DFT results

In experiments on Sc2Si2O7 (C2/m), the refractive index is 1.756 (thortveitite, single crystal, at 589 nm, least principal value). thortveitite (Sc₂Si₂O₇) was studied in HSE06 with independent particles, at long wavelengths, where its HSE06 independent-particle birefringence in the long-wavelength limit equals 0.051 and its HSE06 independent-particle refractive index in the long-wavelength limit equals 1.74.